At the r2SCAN meta-GGA level, nine-layer rhombohedral barium ruthenium trioxide(10-11) surface (terminated by BaO over Ba, from the bulk band edges) shows an IP of 2.45 eV. According to r²SCAN+rVV10, ordered AgGaTe1.5Se0.5(1 1 0) surface (C2, No. 5) (terminated by Ag over Te, from the bulk band edges) has an IP of 5.17 eV. According to HSE06 hybrid DFT, monoclinic Nb12WO33(1 0 -1) surface (terminated by O over half a plane of Nb, half a plane of O, O (out of 3 O), half a plane of Nb, 2 O (out of 3 O), half a plane of O, half a plane of Nb and O, from the bulk band edges) has an IP of 7.36 eV. According to HSE06 hybrid DFT, Cu2HgSiTeS3(0 1 0) surface (Cm, No. 8) (terminated by CuS over HgSiTeS, from the bulk band edges) has an IP of 5.97 eV. According to HSE06 hybrid DFT, ordered AlSb0.5As0.5(1 0 1) surface (I-42d, No. 122) (terminated by half a plane of Al over Sb, from the bulk band edges) has an IP of 5.20 eV. According to r²SCAN+rVV10, BaAu2SnS4(0 1 0) surface (C222_1, No. 20) (terminated by Ba over 2 S, from the bulk band edges) has an IP of 4.24 eV. At the r2SCAN meta-GGA level, Li2CdSiO4(0 1 0) surface (Pmn2_1, No. 31) (terminated by Li2O2 over O, from the bulk band edges) shows an IP of 6.34 eV. According to HSE06 hybrid DFT, the (1 1 0) surface of K2Zn(NH2)4 (potassium ammonozincate) (P-1, No. 2) (terminated by 2 H over H, from the bulk band edges) has an IP of 4.36 eV. At the r2SCAN meta-GGA level, Zr3Pd4Bi2Sb2(1 0 1) surface (I-42m, No. 121) (terminated by Pd over ZrSb, from the bulk band edges) shows an IP of 4.20 eV. According to r2SCAN meta-GGA, BaGa2O(BO3)2(10-14) surface (R32, No. 155) (terminated by O over Ga, O and O, from the bulk band edges) has an IP of 6.39 eV. At the r²SCAN+rVV10 level, Ba2Mg2P3(1 0 -1) surface (C2/m, No. 12) (terminated by Mg over BaP, from the bulk band edges) shows an IP of 2.98 eV. At the r²SCAN+rVV10 level, GeAs4Te7(0001) surface (P-3m1, No. 164) (terminated by Te over As, Te and Ge, from the bulk band edges) shows an IP of 4.67 eV. At the r2SCAN meta-GGA level, Y2MoO6(1 0 0) surface (C2/c, No. 15) (terminated by O over O and Y, from the bulk band edges) shows an IP of 6.22 eV. According to r2SCAN meta-GGA, the (1 0 0) surface of Sr2B2O5 (distrontium diborate) (P2_1/c, No. 14) (terminated by O over Sr and O, from the bulk band edges) has an IP of 4.92 eV. At the HSE06 hybrid DFT level, the (1 0 2) surface of Ba3B2N4 (barium nitridoborate) (P2_12_12_1, No. 19) (terminated by half a plane of N over half a plane of Ba, half a plane of N and N, from the bulk band edges) shows an IP of 4.00 eV. At the HSE06 hybrid DFT level, BaSrAuAs(1 1 0) surface (F-43m, No. 216) (terminated by BaSrAuAs over BaSrAuAs, from the bulk band edges) shows an IP of 3.18 eV. At the r²SCAN+rVV10 level, C2H5KN3O3PS2(0 1 0) surface (P-1, No. 2) (terminated by H over HO, from the bulk band edges) shows an IP of 5.74 eV. At the r²SCAN+rVV10 level, Sr2ScGaTe5(0 1 0) surface (Cmc2_1, No. 36) (terminated by half a plane of Te over Te, from the bulk band edges) shows an IP of 5.60 eV. According to HSE06 hybrid DFT, BaBi2F8(1 1 0) surface (C2/m, No. 12) (terminated by F over BiF, from the bulk band edges) has an IP of 7.61 eV. According to r2SCAN meta-GGA, orthorhombic indium orthovanadate(0 1 0) surface (terminated by half a plane of In over 2 O, from the bulk band edges) has an IP of 9.21 eV. At the r²SCAN+rVV10 level, ordered GeSe0.875S0.125(-1 1 2) surface (P-1, No. 2) (terminated by Se3S over 4 Se, from the bulk band edges) shows an IP of 5.32 eV. According to HSE06 hybrid DFT, the (0001) surface of erniggliite (Tl2SnAs2S6) (terminated by Tl over 3 S, from the bulk band edges) has an IP of 5.44 eV. At the HSE06 hybrid DFT level, the (0 1 0) surface of SrZrO3 (strontium zirconium trioxide) (Pnma, No. 62) (terminated by O over Zr, from the bulk band edges) shows an IP of 6.60 eV. According to r²SCAN+rVV10, ordered W0.75Mo0.25SeS(0001) surface (P-6m2, No. 187) (terminated by Se over W, from the bulk band edges) has an IP of 5.17 eV. At the r²SCAN+rVV10 level, Sc(NH3)Br3(0 1 0) surface (P-1, No. 2) (terminated by Br over Br, from the bulk band edges) shows an IP of 7.41 eV. At the r2SCAN meta-GGA level, the (001) surface of SrSeO3 (P21/m) (ending in O over Se, from the bulk band edges) shows an IP of 5.82 eV. According to HSE06 hybrid DFT, Ba3SrCa2Te6(5 1 2) surface (C2/m, No. 12) (terminated by Ba2SrCaTe4 (out of Ba3SrCa2Te6) over Ba3SrCa2Te6, from the bulk band edges) has an IP of 4.74 eV. At the r2SCAN meta-GGA level, KLi2BO3(1 0 0) surface (Pnma, No. 62) (terminated by K over O, from the bulk band edges) shows an IP of 4.75 eV. According to HSE06 hybrid DFT, the (001) surface of Ba2CrO4 (P21/c) (ending in Ba over O, pattern: 2 of 2 that end so, from the bulk band edges) has an IP of 3.33 eV. According to r²SCAN+rVV10, GeSbTe3(10-14) surface (R-3, No. 148) (terminated by Te over Te, Sb and Ge, from the bulk band edges) has an IP of 4.81 eV. According to HSE06 hybrid DFT, the (1 0 -1) surface of K2PaF7 (potassium heptafluoroprotactinate(V)) (C2/c, No. 15) (terminated by F over K, from the bulk band edges) has an IP of 9.47 eV. At the HSE06 hybrid DFT level, the (001) surface of Pb9O4Br10 (P4/n) (ending in Br (out of 5 Br) over half a plane of Br, 4 Br (out of 5 Br) and 4 Pb, from the bulk band edges) shows an IP of 7.29 eV.